The band of the Si-N stretch of NH2 bonded to Si (mixed with the motion of the slab's own bonds; rock of NH2 bonded to Si; 7 modes per cell) at the reacting site after the step N-MoF5* + NH3 → N-MoF4(NH2)* + HF (earlier: MoF6 binds at N-H and loses F as HF; one surface proton had also moved) on NH<sub>2</sub>/NH-terminated β-Si<sub>3</sub>N<sub>4</sub>(0001) (6.0 NH<sub>2</sub> nm⁻², 6.0 NH nm⁻²) (1.5 nm² cell) was studied in r2SCAN+rVV10 (remark: the product may have lower forms), where its mean bond distance of the stretching bonds equals 1.711 Å, its Cartesian force constant of the bonded pair projected onto the bond axis equals 22.3 eV/Å² and its fraction of the band's vibrational character from the assigned motion equals 63 %.
a free-standing α-Al<sub>2</sub>O<sub>3</sub>(10-10) slab (corundum, R-3c) with 8 cation layers (indexed on a 4.8 × 4.8 × 13.0 Å cell, 2×1 cell, bare, doped with 2 Mg for Al and 1 O vacancy per 123 Å² cell, dopants in the outermost cation layer) was studied in r2SCAN+rVV10 (remark: not checked against measurements), where its mean bond-vector displacement upon doping in cation plane 1 from the face nearest the dopants equals 0.35 Å, its mean bond-vector displacement upon doping in cation plane 2 from the face nearest the dopants equals 0.09 Å, its mean bond-vector displacement upon doping in cation plane 3 from the face nearest the dopants equals 0.06 Å, its mean bond-vector displacement upon doping in cation plane 4 from the face nearest the dopants equals 0.03 Å, its mean bond-vector displacement upon doping in cation plane 5 from the face nearest the dopants equals 0.01 Å and its mean bond-vector displacement upon doping in cation plane 6 from the face nearest the dopants equals 0.01 Å.
Within binary-encounter-Bethe (BEB) theory on Hartree-Fock orbitals with an ωB97M-V threshold, gaseous VH(NHMe)3 (name: hydridotris(methylamido)vanadium) (remark: not checked against measurements; its ionization threshold is unsure) is found to have a maximum total electron-impact ionization cross section of 19.5 Å² and an electron energy at the ionization cross section maximum of 78 eV.
A Si-on-Ga substitution neighboring a Ga-site vacancy in cubic GaP (in its lowest form at each charge) was studied in r2SCAN (remark: not checked against measurements), where its Ω<sub>rel</sub> for q = -2 with E<sub>F</sub> at the valence-band maximum equals -16.4 Å^3, its V<sub>rel</sub> (q = -2, E<sub>F</sub> = CBM) equals -10.3 Å^3, its minimum dE_f/dε over defect orientations for biaxial tensile strain in the (001) plane, q = -2, E<sub>F</sub> at the VBM equals 88 meV/%, its biaxial strain coefficient of the defect formation energy ((001) plane, tensile positive), highest value over all orientations, charge state -2, Fermi energy at the valence-band edge equals 111 meV/%, its strain sensitivity of the defect formation energy under [110] uniaxial tensile stress, signed minimum over orientations (q = -2, Fermi level at VBM) equals 38 meV/% and its maximum strain derivative of the defect formation energy over orientations, uniaxial tension along [110], charge state -2, Fermi level at the VBM equals 55 meV/%.
Within r2SCAN, a Be-on-Si substitution neighboring a Mg-on-Si substitution in 4H-SiC (on the hexagonal site of Si and the hexagonal site of Si, net spin 2 μB at charge 0 and 1 μB at charge -1, in a metastable form at charge -1) (remark: the spin is unsure) is found to have a ΔQ (0/-1) of 0.58 amu^½ Å and a maximum atomic displacement between charge states 0 and -1 of 0.05 Å.
Within r2SCAN, an O atom (bonded to 1 In and 2 Ga; 2.80 Å from the defect) at an O vacancy (charge +2; the missing O was bonded to 1 In and 2 Ga; nearest metals Ga at 1.8 Å, In at 2.1 Å, Ga at 2.6 Å, Ga at 3.2 Å and In at 3.3 Å) in In-Ga-O in the amorphous phase (In:Ga at. ratio 1:2) (remark: such values missed their lab check; a learned potential made the glass; includes a lasting rearrangement of the glass) is found to have an oxygen-17 quadrupolar coupling C_Q of 5.44 MHz and an EFG tensor asymmetry of 0.60.
Within r2SCAN on r2SCAN+rVV10 geometries, an I atom (bonded to Ti of the surface) of reacted SiH2I2 (split into FH2ISi (with F from the slab, with no bond to the surface) and I (on Ti)) on fluorine-passivated anatase TiO<sub>2</sub>(101), 5.2 terminal + 5.2 bridging F per nm² (coverage 0.86 per nm²) (remark: other products may be lower) is found to have an atoms-in-molecules (AIM) charge on I in the ground state of -0.30 e, a Bader atomic charge q(I) in the core-hole final state, hole charge counted of 0.21 e and an increase in the adsorbate's Bader electron population with the core hole (an overestimate of the charge transfer) of 0.45.
The reaction NH2* + MeOH → OMe* + NH3 (surface group's replacement) on GaN(10-10), with one NH2 on each top Ga and one H on each top N (0.99 nm² cell) was studied in r2SCAN+rVV10, where its TS bond length of the new H-N bond equals 1.02 Å, its TS bond length of the new Ga-O bond equals 2.50 Å, its saddle-point distance R(O···H) of the bond broken in the reaction equals 2.02 Å and its saddle-point distance R(Ga···N) of the bond broken in the reaction equals 2.07 Å.
gaseous P(CF3) (name: (trifluoromethyl)phosphorus) was studied in binary-encounter-Bethe (BEB) theory on Hartree-Fock orbitals with an ωB97M-V threshold (remark: this method missed its lab check), where its maximum total electron-impact ionization cross section equals 7.19 Å².
Within ωB97X-D3(BJ), gaseous WHEt5 (name: pentaethylhydridotungsten) is found to have a W(center)–H(ligand) distance of 1.683 Å, a minimum center–ligand bond length r(W–C) of 2.123 Å, a longest W–C distance from the central atom to a ligand of 2.172 Å, a minimum bond angle θ(C–W–C) of 78 degrees, a largest ∠C–W–C of 143 degrees and a min ∠C-W-H of 69 degrees.
The band of the rock of CH3 bonded to O (4 modes per cell) at the reacting site after the step O-H* + SiPh(OMe)3 → O-SiPh(OMe)2* + MeOH on hydroxylated α-Al<sub>2</sub>O<sub>3</sub>(0001) (15.3 bridging OH/nm²) (1.4 nm² cell) was studied in PBEsol (remark: not checked against measurements; the product may have lower forms; rough, from few k-points), where its IR band intensity per simulation cell (sum over both field directions parallel to the surface) equals 110 km/mol.
The defect pair formed by two off-centre O-on-Ni substitutionals in NiSi in No. 62 (MnP type structure, 96-site supercell) was studied in r2SCAN (remark: not checked against measurements; may include binding to the vacancy beside O; the two sharing one site, which wasn't tried, may be lower), where its E<sub>bind</sub> for the most energetically favourable geometry found (positive if bound) equals 1.659 eV.
Within CCSD(T)//ωB97X-D3(BJ), the gas-phase dissociation PCl2(NHtBu) → PCl2 + NHtBu (remark: not checked against measurements) is found to have a dissociation energy at 0 K of 3.33 eV.
gaseous Zr(SiMe3)(OMe)3 (name: trimethoxo(trimethylsilyl)zirconium) was studied in ωB97M-V//ωB97X-D3(BJ) (remark: not checked against measurements; the ion is at best metastable), where its anion vertical detachment energy equals 0.83 eV.
CH<sub>2</sub>CH(CH<sub>2</sub>)O* + O* -> CH<sub>2</sub>CH(CH)O* + OH* on Pt (111) was studied in harmonic transition-state theory on rev-vdW-DF2 (remark: this method missed its lab check on barriers), where its log10 of the forward reaction rate per site in s⁻¹ at unit coverages and 200 °C equals 0.2, its log10 of the forward reaction rate per site in s⁻¹ at unit coverages and 300 °C equals 2.4, its log10 of the forward reaction rate per site in s⁻¹ at unit coverages and 400 °C equals 4.0 and its common logarithm of the rate constant of the back reaction in s⁻¹ per site, at 300 °C and unit coverages equals 7.2.
hydrogen abstraction from H<sub>2</sub>O* by acac*, yielding OH* and Hacac*, on Rh(100) (Hacac: acetylacetone (enol), acac: acetylacetonate) was studied in RPBE//rev-vdW-DF2 (remark: not checked against measurements), where its surface reaction energy ΔE, each adsorbate in its own cell equals -0.12 eV.